## In3TiN4 (#221)
GFN1-xTB (tight binding) results
lowest zone-center optical phonon frequency (negative if imaginary): -284.5 cm⁻¹

## V2MgO4 (#141), +1% equibiaxial strain in (001), other strain components zero
CHGNet 0.3.0 (machine-learned potential) results
energy difference ΔE with respect to the unstrained lattice: 1.736 meV atom⁻¹
mean in-plane normal stress in the tension-positive convention: 2.069 GPa

## W2ZrN3 (#139)
PW91 results
DOS within ~0.2 eV of EF: 0.498 states/eV per atom

## LiAgO (#123)
DFT-PBE results
calculated bandgap: 0.00 eV